First-principles data

Ba$_3$Ir$_4$Sn$_{16}$ (I4/mmm) was studied in DFT-r2SCAN, where its density of states at the Fermi level with spin-orbit coupling equals 0.48 per eV per atom.
Within r2SCAN+rVV10, Ca$_2$AgAuSb$_2$ (Pm) is found to have a density of states at the Fermi level with spin-orbit coupling of 0.018 per eV per atom.
W$_2$FePt (P4/mmm) was studied in DFT-r2SCAN, where its density of states at the Fermi level with spin-orbit coupling equals 0.48 per eV per atom and its atomization energy per atom with SOC equals 6.21 eV/atom.
Within DFT-r2SCAN, Pd$_5$PbSb (P4/mmm) is found to have a density of states at the Fermi level with spin-orbit coupling of 0.40 per eV per atom.
Within DFT-r2SCAN, Y$_4$Ru$_3$Pt (P4/mmm) is found to have a density of states at the Fermi level with spin-orbit coupling of 0.47 per eV per atom and an atomization energy per atom with SOC of 5.53 eV/atom.
Within DFT-r2SCAN, ZrTaNb2 (Fm-3m) is found to have a density of states at the Fermi level with spin-orbit coupling of 1.68 per eV per atom and an atomization energy per atom with SOC of 6.36 eV/atom.
HoOsB$_2$ (Pnma) was studied in DFT-r2SCAN, where its density of states at the Fermi level with spin-orbit coupling equals 0.31 per eV per atom.
Tb$_5$Tl$_3$ (I4/mcm) was studied in DFT-r2SCAN, where its density of states at the Fermi level with spin-orbit coupling equals 0.62 per eV per atom.
Ra$_2$NiPaO$_6$ (Fm-3m) was studied in r2SCAN+U, where its density of states at the Fermi level with spin-orbit coupling equals 0.19 per eV per atom.
Within DFT-r2SCAN, HfAgB (P-3m1) is found to have a density of states at the Fermi level with spin-orbit coupling of 0.35 per eV per atom.
Within DFT-r2SCAN, HfRuPtZn (F-43m) is found to have a density of states at the Fermi level with spin-orbit coupling of 0.08 per eV per atom and an atomization energy per atom with SOC of 5.44 eV/atom.
Within DFT-r2SCAN, EuPtIn (Pnma) is found to have a density of states at the Fermi level with spin-orbit coupling of 1.07 per eV per atom.
Sr$_2$AuIn$_3$ (Fmmm) was studied in DFT-r2SCAN, where its density of states at the Fermi level with spin-orbit coupling equals 0.39 per eV per atom.
Sr8Bi5As (I-4) was studied in r2SCAN+rVV10, where its density of states at the Fermi level with spin-orbit coupling equals 0.37 per eV per atom.
LaCrSb$_3$ (Pbcm) was studied in r2SCAN+rVV10, where its density of states at the Fermi level with spin-orbit coupling equals 0.43 per eV per atom.
Within DFT-r2SCAN, Pt4CuZn5 (P4/mmm) is found to have a density of states at the Fermi level with spin-orbit coupling of 0.24 per eV per atom and an atomization energy per atom with SOC of 3.67 eV/atom.